{"formula": "ScCoIn", "sg": "No. 63", "xc": "DFT (r2SCAN)", "electron occupation of the 3d subshell per scandium atom": 1.9, "normalized first moment of the occupied Sc 3d projected density of states about EF [eV]": -1.71, "electron occupation of the 3d subshell per cobalt atom": 7.8, "normalized first moment of the occupied Co 3d projected density of states about EF [eV]": -2.00, "electron occupation of the 5s subshell per indium atom": 1.2, "normalized first moment of the occupied In 5s projected density of states about EF [eV]": -6.17}
{"formula": "Ba₂ZnGe₂", "sg": "No. 12", "xc": "DFT (r2SCAN)", "electron occupation of the 5p subshell per barium atom": 6.0, "normalized first moment of the occupied Ba 5p projected density of states about EF [eV]": -14.10, "electron occupation of the 3d subshell per zinc atom": 10, "normalized first moment of the occupied Zn 3d projected density of states about EF [eV]": -7.57, "electron occupation of the 4s subshell per germanium atom": 1.7, "normalized first moment of the occupied Ge 4s projected density of states about EF [eV]": -8.21}
{"formula": "ordered Sr₀.₅Ca₀.₅SnO₃", "sg": "No. 26", "xc": "DFT (r2SCAN)", "electron occupation of the 5s subshell per tin atom": 0.6, "occupied Sn 5s band centre relative to the VBM [eV]": -6.34, "electron occupation of the 5p subshell per tin atom": 0.9, "occupied Sn 5p band centre relative to the VBM [eV]": -3.48, "electron occupation of the 2p subshell per oxygen atom": 5.2, "occupied O 2p band centre relative to the VBM [eV]": -1.59}
{"formula": "In₃Sn₂", "sg": "No. 166", "xc": "DFT (r2SCAN)", "electron occupation of the 5s subshell per indium atom": 1.3, "normalized first moment of the occupied In 5s projected density of states about EF [eV]": -4.41, "electron occupation of the 5p subshell per indium atom": 1.7, "normalized first moment of the occupied In 5p projected density of states about EF [eV]": -3.69, "electron occupation of the 5s subshell per tin atom": 1.7, "normalized first moment of the occupied Sn 5s projected density of states about EF [eV]": -6.45}
{"formula": "Mo₃Rh₃Pt₂", "sg": "No. 47", "xc": "DFT (r2SCAN)", "electron occupation of the 4d subshell per molybdenum atom": 5.1, "normalized first moment of the occupied Mo 4d projected density of states about EF [eV]": -3.16, "electron occupation of the 4d subshell per rhodium atom": 8.2, "normalized first moment of the occupied Rh 4d projected density of states about EF [eV]": -3.25, "electron occupation of the 5d subshell per platinum atom": 8.8, "normalized first moment of the occupied Pt 5d projected density of states about EF [eV]": -4.46}
{"formula": "La₂NiPt₆Ge", "sg": "No. 12", "xc": "DFT (r2SCAN)", "electron occupation of the 5d subshell per platinum atom": 9.0, "normalized first moment of the occupied Pt 5d projected density of states about EF [eV]": -3.30, "electron occupation of the 4s subshell per germanium atom": 1.4, "normalized first moment of the occupied Ge 4s projected density of states about EF [eV]": -9.69, "electron occupation of the 4p subshell per germanium atom": 2.8, "normalized first moment of the occupied Ge 4p projected density of states about EF [eV]": -4.25}
{"formula": "ZrNi₆In", "sg": "No. 123", "xc": "DFT (r2SCAN)", "electron occupation of the 4d subshell per zirconium atom": 3.3, "normalized first moment of the occupied Zr 4d projected density of states about EF [eV]": -2.96, "electron occupation of the 3d subshell per nickel atom": 8.9, "normalized first moment of the occupied Ni 3d projected density of states about EF [eV]": -1.74, "electron occupation of the 5s subshell per indium atom": 1.3, "normalized first moment of the occupied In 5s projected density of states about EF [eV]": -6.66}
{"formula": "Fe₃Pu(BO₃)₄", "sg": "No. 5", "xc": "r²SCAN+U", "electron occupation of the 2p subshell per boron atom": 1.0, "occupied B 2p band centre relative to the VBM [eV]": -6.27, "electron occupation of the 2p subshell per oxygen atom": 5.0, "occupied O 2p band centre relative to the VBM [eV]": -4.65}
{"formula": "luzonite-type In₀.₂₅Ga₀.₇₅P", "xc": "DFT (r2SCAN)", "electron occupation of the 5s subshell per indium atom": 1.0, "occupied In 5s band centre relative to the VBM [eV]": -6.08, "electron occupation of the 5p subshell per indium atom": 1.7, "electron occupation of the 4s subshell per gallium atom": 1.0, "occupied Ga 4s band centre relative to the VBM [eV]": -7.16, "electron occupation of the 4p subshell per gallium atom": 1.8}
{"formula": "PaPu₆O₁₂", "sg": "No. 148", "xc": "r²SCAN+U", "electron occupation of the 5f subshell per plutonium atom": 5.1, "normalized first moment of the occupied Pu 5f projected density of states about EF [eV]": -1.17, "electron occupation of the 2p subshell per oxygen atom": 4.7, "normalized first moment of the occupied O 2p projected density of states about EF [eV]": -4.36}
{"formula": "Y₃Ni₃Ge", "sg": "No. 12", "xc": "DFT (r2SCAN)", "electron occupation of the 4d subshell per yttrium atom": 2.1, "normalized first moment of the occupied Y 4d projected density of states about EF [eV]": -2.06, "electron occupation of the 3d subshell per nickel atom": 8.9, "normalized first moment of the occupied Ni 3d projected density of states about EF [eV]": -1.88, "electron occupation of the 4s subshell per germanium atom": 1.4, "normalized first moment of the occupied Ge 4s projected density of states about EF [eV]": -9.06}
{"formula": "Ba₃Pd₂Ga₂", "sg": "No. 71", "xc": "DFT (r2SCAN)", "electron occupation of the 4p subshell per gallium atom": 2.6, "normalized first moment of the occupied Ga 4p projected density of states about EF [eV]": -1.85}